With r2SCAN meta-GGA, we obtain for β-PtO2 in Pnnm an elastic stiffness C44 of 113 GPa, an elastic stiffness C55 of 75.7 GPa and an elastic stiffness C66 of 203 GPa.